DFT results

Q: What does SCAN+rVV10 give for a (101)-oriented Ba4SnP surface in P4/mmm (18.2 Å film)?
A: The N(E) within ~0.2 eV of E_F is 0.587 states/eV per atom.

Q: What does PBEsol give for a (100) film of RhNi3 (about 8 Å thick ({0001} on the underlying hexagonal axes))?
A: The N(E) within ~0.2 eV of E_F is 1.549 states/eV per atom, the spin polarization ratio near the Fermi energy is -59.65 % and the maximum spin magnetic moment on a single atom is 0.872 μ_B.

Task: estimate the HSE12s+SOC result for a (110)-oriented TiTaW2 surface in F-43m (11.2 Å film).
Answer: N(E) within ~0.2 eV of E_F 1.023 states/eV per atom

Q: What does HSE06 give for a (010)-oriented Hf4Zr2CN5 surface in C2/m (14.5 Å film)?
A: The N(E) within ~0.2 eV of E_F is 0.303 states/eV per atom.

Q: What does r2SCAN give for a (100)-oriented LaIrGeN surface in P4/nmm (8.1 Å film)?
A: The N(E) within ~0.2 eV of E_F is 0.248 states/eV per atom.

Q: What does r2SCAN+D3(BJ)+SOC give for the (101) surface of MoPt5Cu4 in P4/mmm (8.2 Å film)?
A: The N(E) within ~0.2 eV of E_F is 0.757 states/eV per atom.

Task: estimate the LDA result for a (100)-oriented Ag4Al5 surface in I4/mmm (17.1 Å film) (remark: doubtful).
Answer: N(E) within ~0.2 eV of E_F 0.357 states/eV per atom

Task: estimate the OFR2 result for a (100) slab of InBiS2 (about 12 Å thick (on the ordered crystal's own axes)).
Answer: N(E) within ~0.2 eV of E_F 0.112 states/eV per atom

Task: estimate the LDA result for a (11-20)-oriented ordered HfAs0.5P0.5 surface in P6_3/mmc (7.4 Å film).
Answer: N(E) within ~0.2 eV of E_F 0.558 states/eV per atom

Q: What does optB88-vdW give for BaRhPtIn2 in P4/nmm?
A: The N(E) within ~0.2 eV of E_F is 0.472 states/eV per atom.

Task: estimate the r2SCAN result for a (100)-oriented HoTiGe surface in P4/nmm (4.0 Å film).
Answer: N(E) within ~0.2 eV of E_F 1.328 states/eV per atom, spin polarization ratio near the Fermi energy -51.17 % and maximum spin magnetic moment on a single atom 3.744 μ_B

Task: estimate the optPBE-vdW result for a (100)-oriented Ir3Ni surface in I4/mmm (5.6 Å film).
Answer: N(E) within ~0.2 eV of E_F 1.495 states/eV per atom